Simulation summary

trigonal Fe7Co2 (space group #164), (01-13) face
functional: r²SCAN
work function: 4.90 eV

ReNi (space group P4/mmm), (101) surface, no spin
functional: r²SCAN
work function: 5.32 eV

tetragonal Cu8Ag (space group #139), (301) face
functional: r²SCAN
work function: 4.80 eV

triclinic TiV5 (space group #2), (111) face
functional: PBEsol
work function: 4.02 eV

tetragonal CaGeN (space group #129), (111) face
functional: r2SCAN+rVV10
work function: 3.23 eV

trigonal GeSb4Se4 (space group #164), (10-13) face
functional: r2SCAN+rVV10
work function: 4.49 eV

trigonal Mn2Co3Al (space group #164), (10-12) face
functional: r²SCAN
work function: 4.61 eV

cubic Co3InN (space group #221), (310) face
functional: r²SCAN
work function: 4.28 eV